Calculations on Zr2Mo2C3Si (P63mc) (uniaxial strain ε = -3% along [0001]) with DFT (PBEsol) yield a volume per atom of 12.5 Å^3/atom.

With MACE-MPA-0 (machine-learned potential), we obtain for YCo4Si (P-6m2) a volume per atom of 13.8 Å^3/atom.

With DFT (r2SCAN), we obtain for B2 ScAl (Pm-3m) (biaxial ε∥ = +1.2%, (001) plane) a volume per atom of 19.3 Å^3/atom.

With DFT (r2SCAN), we obtain for zinc-blende ZnSe (F-43m) (-1.5% biaxial strain in the (001) plane) an E(ε) − E(0) of 3.094 meV per atom and a half-trace of the in-plane stress tensor (compression negative) of -1.305 GPa.

With DFT (PBE), we obtain for Nb2O5 (niobia) (Pmm2) a calculated Eg (direct) of 1.873 eV. In experiments on Nb2O5 (orthorhombic, Pbam), the band gap is 3.5 eV.

With DFT (PBEsol), we obtain for cubic PbTiO3 (Pm-3m) (at 16 GPa) a calculated Eg (direct) of 1.399 eV.

Calculations on Au3NiSn4 (Pmma) with DFT (PBEsol) yield a volumetric mass density of 11.15 g/cm³, a mean nearest-neighbor separation of 2.701 angstrom, an a-axis lattice constant of 5.473 angstrom, a b lattice parameter of 4.094 angstrom, a c of 14.95 angstrom and a mean bond length between the Ni site and its 8 nearest neighbours of 2.642 angstrom.

With PBE+D3(BJ), we obtain for CsSb2Se4 (P-1) (+1% biaxial strain in the (001) plane) a harmonic mean of the directional hole effective masses of 0.636 m₀, an E(ε) − E(0) of 0.830 meV per atom and a half-trace of the in-plane stress tensor (compression negative) of 0.419 GPa.